the gas-phase reaction MgCl(OH) → MgCl + OH / PBE0-D3(BJ) / Mg-O bond length to the leaving ligand in the reactant 1.761 angstrom / total Wiberg-Mayer bond order to the leaving ligand 0.32 / relaxed stretching force constant of the bond being broken 173 N/m / Bader charge of the leaving ligand in the reactant -0.88 e / electronic bond dissociation energy without fragment relaxation 434 kJ/mol
gas-phase reaction MgCl(OSiMe3) → MgCl + OSiMe3 / PBE0-D3(BJ) / Mg-O bond length to the leaving ligand in the reactant 1.775 angstrom / total Wiberg-Mayer bond order to the leaving ligand 0.29 / relaxed stretching force constant of the bond being broken 351 N/m / Bader charge of the leaving ligand in the reactant -0.87 e / electronic bond dissociation energy without fragment relaxation 465 kJ/mol